Calculated properties

1. TiMoB$_4$ (Cmcm): r2SCAN volume 8.6 Å³ per atom
2. silicon sesquioxide (R$\bar{3}$c): HSE06 static dielectric constant 4.7